First-principles data

aqueous conversion of [Si(C4H4O5)(OH)2(H2O)] (trigonal bipyramidal, singlet, ligand bound by 1 alcohol O and 1 carboxyl O, protonated at carboxyl O) to [Si(C4H4O5)(OH)2] (tetrahedral, singlet, ligand bound by 1 alcohol O and 1 carboxyl O, protonated at carboxyl O), balanced by liquid water; ligand, in any protonation state: L-malate by ωB97M-V/SMD//B3LYP-D4 with no outer waters (remark: not checked against measurements) -> standard Gibbs energy change at 25 °C -3.2 kJ/mol